Task: estimate the r2SCAN+rVV10 result for SiMe3(NHSiMe3) adsorbed on Si(111), with one H on each top Si atom (coverage 0.87 × 10¹⁴ cm⁻², molecular state) (remark: not checked against measurements).
Answer: energy of adsorption, negative when adsorption is favorable -0.39 eV

Q: What does B2GP-PLYP-D3(BJ)//ωB97X-D3(BJ) give for H-atom loss on electron ionization of gaseous AlH(CF₃) (products: Al(CF₃)⁺ + H + 2 e⁻) (remark: not checked against measurements)?
A: The thermochemical reaction threshold ΔE(0 K) is 10.47 eV.

Q: What does harmonic transition-state theory on r2SCAN+rVV10//rev-vdW-DF2 give for the reaction CH3N(CH3)CH2CHN(CH2)CH3* → CH3N(CH3)CH2CHN(CH2)CH2* + H* on Si-terminated NiSi2(111) (remark: the same calculation in rev-vdW-DF2 missed its lab check on barriers; the barrier may be too low, as DFT didn't follow the whole path)?
A: The log10(k_1/s⁻¹), forward step, T = 200 °C is 5.6, the log10(k_1/s⁻¹), forward step, T = 300 °C is 6.9, the log10(k_1/s⁻¹), forward step, T = 400 °C is 7.8 and the log10 of the reverse reaction rate per site in s⁻¹ at unit coverages and 300 °C is 2.7.

Task: estimate the rev-vdW-DF2//r2SCAN+rVV10 result for the reaction O-H* + TiCl4 → O-TiCl3* + HCl on amorphous TiO₂ film surface with an areal OH density of 4.1/nm² (supercell area of 1.46 nm²) (remark: r2SCAN+rVV10 missed its lab check on barriers; a higher saddle may lie on the way; one patch of a glass that a learned potential made; the adsorbed molecule has a nearly broken bond).
Answer: ΔE‡ (from the adsorbed state) 0.42 eV

Q: What does transition-state theory on optB88-vdW//r2SCAN+rVV10 give for the reaction O-H* + BuCCH → O-(BuCCH·H)* (BuCCH = 1-hexyne) on amorphous HfO₂ film surface with an areal OH density of 6.7/nm² (surface cell area 1.19 nm², p = 10 Pa) (remark: r2SCAN+rVV10 missed its lab check on sticking probabilities; a lower path may exist; one patch of a glass that a learned potential made)?
A: The log10 of the surface reaction rate constant relative to the adsorbed state, k in s⁻¹, T = 250 °C is -4.8.

Task: estimate the r2SCAN ΔSCF on HSE06 geometries result for an O atom (bonded to 1 Si at 1.66 Å and 2 Hf at 2.06 to 2.32 Å; 2.9 Å from the defect's centre; 0.2 Å into the amorphous SiO2 from the interface) at interstitial O (charge -2; 0.6 Å into the amorphous SiO2 from the interface) in a stack of orthorhombic HfO2(100) on amorphous SiO2 (remark: atoms' shifts narrowly missed their lab check; one small model of the interface; includes this model's interface dipole).
Answer: core-level O 1s binding-energy shift (relative to the mean line inside the orthorhombic HfO2 without the defect) 0.68 eV

Task: estimate the r²SCAN result for a Ga atom (with a share of the trapped electrons; neighbours O at 1.84, 1.92 and 1.92 Å; nearest metal Zn at 2.51 Å; 1.67 Å from the defect) at an O vacancy (charge 0; the missing O was bonded to 1 In, 2 Ga and 1 Zn; nearest metals Ga at 1.7 Å, Zn at 1.8 Å, In at 2.4 Å, Ga at 2.5 Å and Ga at 3.4 Å) in amorphous InGaZnO4 of low density (5.53 g/cm³) (remark: not checked against measurements; a learned potential made the glass; with the core hole its sign may differ).
Answer: initial-state Ga 1s core-level binding energy shift relative to the Ga average in the defect-free film -0.01 eV and Ga 1s binding energy shift without final-state effects, relative to the same atom in the absence of the defect 0.10 eV

Task: estimate the CCSD(T)//ωB97X-D3(BJ) result for the H⁻ + SnH₂(SiH₃)⁺ ion-pair channel of gas-phase SnH₃(SiH₃) under electron impact (remark: not checked against measurements).
Answer: thermochemical reaction threshold ΔE(0 K) 9.62 eV

Task: estimate the ωB97M-V//ωB97X-D3(BJ) result for gaseous TiCl⁻ (triplet, anion of: titanium monochloride) (remark: the singlet is spin-contaminated, so the true gap is probably about twice this).
Answer: electronic energy of the singlet state with respect to the triplet state 0.43 eV

Q: What does LAK on r2SCAN geometries give for a 3C-SiC crystal (F-43m) with 3.0×10²¹ aluminum atoms per cubic centimeter incorporated on 6.25% of its silicon sites (neutral dopants in a periodic supercell, undoped r2SCAN lattice parameters, without SOC) (remark: the same calculation in HSE06 missed its lab check)?
A: The calculated E_g(charged) − E_g(neutral) for the undoped host with as many holes in jellium is 0.082 eV, the Drude effective mass of the pure host with as many valence-band holes on a homogeneous negative background is 0.742 m_0 and the unscreened ħω_p (undoped host, same hole concentration in jellium) is 2.37 eV.

Q: What does GGA-PBEsol give for Y/Al co-doped SrTiO₃ perovskite (2 Y replacing Sr and 2 Al replacing Ti per 8 f.u.) (SG P1, 1 SQS cell, unstressed) (remark: not checked against measurements)?
A: The minimum Γ-point optical phonon wavenumber (40-atom cell, without LO/TO splitting) is 69 1/cm and the highest long-wavelength optical phonon frequency (40-atom cell, no longitudinal-transverse splitting) is 804 1/cm.

Q: What does r2SCAN on r2SCAN+rVV10 geometries give for the reaction Si-CH3 + NH3 → Si-NH2 + CH4 of one molecule with one Si-CH3 bond in amorphous carbon-doped silicon oxide (SiCOH) with a methyl/Si molar ratio of one third (represented by Si₃₀C₁₀O₅₅H₃₀) (for the bond that gave the lowest TS in the search) (remark: barely checked against measurements; the glass is a bond-switching model; probably about 0.2 eV too low, to judge by coupled cluster on molecules)?
A: The activation energy relative to the molecule's lowest-energy state next to the bond is 1.87 eV.

Task: estimate the r²SCAN result for an O vacancy (charge +1; the missing O was bonded to 3 Ga; nearest metals Ga at 1.5 Å, Ga at 1.9 Å, Ga at 2.2 Å, Ga at 3.2 Å and Ga at 3.6 Å) in a-Ga-Zn-O (cation ratio Ga:Zn = 5:1) (remark: not checked against measurements; a learned potential made the glass; this form is never the stable one in HSE06).
Answer: In, Ga and H hyperfine-induced ESR width (SD of the full spectrum about its centre) 70.4 mT, square root of the second central moment of the full EPR spectrum due to In, Ga and H hyperfine interactions without the nucleus contributing most 37.5 mT and participation ratio (PR) of the spin density as a fraction of a roughly 170-atom cell 0.046

Q: What does ωB97M-V/C-PCM//B3LYP-D4 with no outer waters and a literature proton hydration energy give for the aqueous half-reaction [MoOF4(H2O)] + e⁻ ⇌ [MoOF4(H2O)]⁻ (remark: the same calculation in ωB97M-V/SMD missed its lab check)?
A: The E⁰ vs. standard hydrogen electrode is 1.29 V.

Task: estimate the RPBE result for the Mo-terminated A15 Mo3Al(001) / 7 atomic planes of Ta-terminated rock-salt TaN(111) / Mo-terminated A15 Mo3Al(001) junction (listed from the bottom up, matched at 5:15:5 surface cells, strained by up to 2.1%, each crystal's close-packed rows turned from the last one's by 13° then 13°) (remark: the same calculation in r2SCAN missed its lab check; an idealized interface; a lower structure may exist).
Answer: W_ad (TaN/upper Mo₃Al) 3.68 J/m2

Q: What does transition-state theory on r2SCAN+rVV10 give for methoxo(methyl)bis(methylcyclopentadienyl)hafnium adsorbed on a full inhibitor layer of acetylacetone (enol) (bound by Hacac → C5H7O2* + ½ H2; 2.7 per nm²), less one molecule per cell, on bare W(110) (1.48 nm² cell) (remark: not checked against measurements; with estimated vibrations)?
A: The Arrhenius parameter E_a of molecular desorption at 250 °C is 1.84 eV, the base-10 logarithm of the Arrhenius A factor for non-dissociative desorption in s⁻¹ at 250 °C is 21.1, the log10 of the molecular desorption rate constant in s⁻¹ at 150 °C is -0.9, the log10 of the molecular desorption rate constant in s⁻¹ at 250 °C is 3.3 and the log10 of the molecular desorption rate constant in s⁻¹ at 350 °C is 6.2.

Q: What does r²SCAN give for substitutional P on Al sites at the Al₃Sc(111)/O-terminated α-quartz SiO₂(0001) coincidence interface (interfacial solute density of one atom per 0.87 nm², 3:4 surface cells in coincidence at 30°, SiO₂ side strained by 1.7% and 1.7%) (remark: not checked against measurements; an idealized interface, with no sites tried inside the SiO2; the partner has distorted; a lower structure may exist; the conductor would break within itself first; the fracture surfaces are metastable; the bare oxygen-rich face may have a lower form)?
A: The E_FS^seg, bulk Al₃Sc substitutional site to Al₃Sc fracture surface (negative if bound) is -1.49 eV.

Task: estimate the RPBE//r2SCAN+rVV10 result for an inhibitor layer of butylsilane (bound by SiH3(nBu) → SiC4H11* + ½ H2) on pristine TiN(100) (supercell area of 1.78 nm²) (remark: r2SCAN+rVV10 missed its lab check on layers' densities and losses; its electronic state is in doubt; the full layer is unfavourable at 200 °C and 100 Pa).
Answer: number of molecules per unit area at saturation (until sites run out or further molecules gain over 0.5 eV less than the first) 3.9 molecules per nm²

Task: estimate the LDA on r2SCAN+rVV10 geometries result for wurtzite Al₀.₆₇Sc₀.₃₃N(0001) sandwiched between short-circuited N-terminated WN(0001) electrodes (single-domain ordered alloy film of 8 cation planes, less abundant cation in zigzag chains, atomically sharp contacts to NiAs-type WN strained to the film) (remark: not checked against measurements; an electrode reconstructed; a band edge is near the Fermi level in r2SCAN+rVV10, so carriers may spill into the film).
Answer: out-of-plane internal field E_int in the film (positive if parallel to the polarization) 2.0 MV/cm

Q: What does r2SCAN-D4//ωB97X-D3(BJ) give for the ligand-exchange pathway from IrH(CO)₄ + AlCl₃ to IrCl(CO)₄ + AlHCl₂ in the gas phase (remark: not checked against measurements)?
A: The ΔH_rxn at 298 K is 156.5 kJ/mol.

Q: What does HSE06 on r2SCAN+rVV10 geometries give for CdBr₂ on InSe (antiparallel heterobilayer, AbbA CbA stacking) (sites labeled bottom to top, uppercase for anions and lowercase for cations, strained to the same lattice parameter) (remark: not checked against measurements)?
A: The VBM relative to the vacuum level above (at 0.26 of the way from Γ to K) is -6.403 eV, the share of the VBM partial charge density in layer 1 from the bottom is 96 %, the share of the VBM partial charge density in layer 2 from the bottom is 4 %, the conduction band edge at Γ with respect to the vacuum level above the slab is -4.037 eV, the proportion of the conduction-band-edge state localised in layer 1 from the bottom is 82 % and the proportion of the conduction-band-edge state localised in layer 2 from the bottom is 18 %.

Q: What does scalar-relativistic r2SCAN give for an isolated pair of neutral P and Fe atoms (lowest electronic state found, positive if the Fe end is positive)?
A: The electric dipole moment at an internuclear distance of 1.1 Å is -1.37 D, the electric dipole moment at an internuclear distance of 1.2 Å is 0.24 D, the electric dipole moment at an internuclear distance of 1.3 Å is 0.06 D, the electric dipole moment at an internuclear distance of 1.4 Å is 0.56 D, the electric dipole moment at an internuclear distance of 1.5 Å is 0.96 D and the electric dipole moment at an internuclear distance of 1.6 Å is 1.33 D.

Task: estimate the RPBE//r2SCAN+rVV10 result for the reaction PH3(g) + H* → PH2* + H2(g) (exchange with a surface group; the two bonds swap partners) at a surface Ge atom on H-covered Ge(001)-2×1 (surface supercell of 2.56 nm²) (remark: not checked against measurements).
Answer: transition-state energy relative to the adsorbed state 1.95 eV, relative energy of the transition state (zero = separated reactants) 2.15 eV, reverse activation barrier measured from the adsorbed final state 2.24 eV and effective energy barrier including the desorption step (largest climb from any state to any later state) 2.15 eV

Task: estimate the rev-vdW-DF2//r2SCAN+rVV10 result for O-covered Al(111) at a coverage of 10.9 O atoms/nm², starting from the clean surface (cell area 0.83 nm²) (remark: r2SCAN+rVV10 missed its lab check on level shifts).
Answer: work function 4.65 eV and Φ(modified) − Φ(unmodified) 0.41 eV